DFT results

formula  case  functional  remark  lower limit of the base-10 logarithm of the rate of uptake on oxidised W relative to that on SiO$_{2}$ at 150 °C  lower limit of the base-10 logarithm of the rate of uptake on oxidised W relative to that on SiO$_{2}$ at 250 °C  lower limit of the base-10 logarithm of the rate of uptake on oxidised W relative to that on SiO$_{2}$ at 350 °C  upper bound on log10(r$_{ox}$-W/r_SiO$_{2}$) at 150 °C  upper bound on log10(r$_{ox}$-W/r_SiO$_{2}$) at 250 °C  upper bound on log10(r$_{ox}$-W/r_SiO$_{2}$) at 350 °C
W native oxide (a-WO$_{3}$ model, OH coverage 4.1 nm⁻²) versus a-SiO$_{2}$ (OH coverage 4.1 nm⁻²)  initial uptake of dichlorobis(cyclopentadienyl)hafnium with no inhibitor, precursor partial pressure 10 Pa  transition-state theory on rev-vdW-DF2//r²SCAN+rVV10 (no better than guessing on published processes)  this method missed its lab check on sticking probabilities; first steps on ideal surfaces, not a film's selectivity; one patch of a glass that a learned potential made; the limits are for a further step that takes 1 s or no time; the reference surface relaxed to a lower form; the slab has a lower form; this approach missed its lab check on selectivity; uptake on SiO2 may be too low; uptake on oxidised W may be too low  1.0  0.9  0.9  3.4  3.1  2.8